DFT results

Compound; System; Theory; Remark; Result
BH* → B* + H* on B-precovered Mo(110) (23.2 B atoms/nm²); simulation cell of 1.12 nm² in the surface plane; harmonic transition-state theory on r2SCAN+rVV10//rev-vdW-DF2; the same calculation in rev-vdW-DF2 missed its lab check on clean surfaces' barriers; "decadic logarithm of the forward rate coefficient in s⁻¹ at 200 °C 11.9; decadic logarithm of the forward rate coefficient in s⁻¹ at 300 °C 12.1; decadic logarithm of the forward rate coefficient in s⁻¹ at 400 °C 12.2; log10 of the reverse rate constant in s⁻¹ at 300 °C, per site at unit coverages 7.2"
the reaction SiO* → O* + Si* on Ru(10-15); -; harmonic transition-state theory on rev-vdW-DF2; "this method missed its lab check on barriers; the saddle has no imaginary mode on a rigid slab"; "decadic logarithm of the forward rate coefficient in s⁻¹ at 200 °C 1.5; decadic logarithm of the forward rate coefficient in s⁻¹ at 300 °C 3.5; decadic logarithm of the forward rate coefficient in s⁻¹ at 400 °C 4.9; log10 of the reverse rate constant in s⁻¹ at 300 °C, per site at unit coverages 1.6; log10 γ at 300 °C, γ = reaction probability per gas-surface collision 0.0"
surface reaction CHCHCCCH2CHC_ads → CCHCH2CCCHC_ads + H_ads on single-crystal Ir(111); -; harmonic transition-state theory on RPBE//rev-vdW-DF2; -; "decadic logarithm of the forward rate coefficient in s⁻¹ at 200 °C 5.1; decadic logarithm of the forward rate coefficient in s⁻¹ at 300 °C 6.5; decadic logarithm of the forward rate coefficient in s⁻¹ at 400 °C 7.6; log10 of the reverse rate constant in s⁻¹ at 300 °C, per site at unit coverages 8.0"
TiCl2(ads) → TiCl(ads) + Cl(ads) on C54-TiSi2(131) (Si/Ti termination, a < b < c); -; harmonic transition-state theory on optB88-vdW//rev-vdW-DF2; "the same calculation in rev-vdW-DF2 missed its lab check on barriers; the saddle has no imaginary mode on a rigid slab"; "decadic logarithm of the forward rate coefficient in s⁻¹ at 200 °C 0.4; decadic logarithm of the forward rate coefficient in s⁻¹ at 300 °C 2.6; decadic logarithm of the forward rate coefficient in s⁻¹ at 400 °C 4.1; log10 of the reverse rate constant in s⁻¹ at 300 °C, per site at unit coverages 9.3"